Calculated properties

Formula  Symmetry  Case  Theory  Remark  Result
AsB3O6  C2  -  DFT-LDA  -  hole conductivity effective mass (directional harmonic mean) 2.937 m₀
ordered Ga0.75Al0.25Sb  R3m  -  RPBE  -  atomic volume 31.4 Å^3/atom
ordered Ta0.5Nb2.5Mo3Al2  C2  -  r2SCAN meta-GGA  -  atomic volume 16.2 Å^3/atom
Au2CuInSn  P3m1  -  r2SCAN meta-GGA  -  atomic volume 19.9 Å^3/atom
ordered In0.25Ga0.75Sb  Pmm2  -  PET-OMAD-S (machine-learned potential)  -  isotropic shear modulus μ (Hill approximation) 24.17 GPa; Hill Young's modulus EH 61.80 GPa; νH 0.279; theoretical Vickers hardness (Hv, empirical model) 3.649 GPa; longitudinal sound velocity vl (polycrystalline) 3.743 km/s; transverse elastic wave velocity in the polycrystal 2.074 km/s
SrBaF4  P4/mmm  -  PW91  doubtful  hole conductivity effective mass (directional harmonic mean) 3.189 m₀
ScGaO3  I4/mcm  -  DFT (PBEsol)  -  atomic volume 10.3 Å^3/atom
Ba3Ti2O7  Fmm2  biaxial ε∥ = +1%, (001) plane  DFT (PBE)  -  computed smallest direct gap 2.290 eV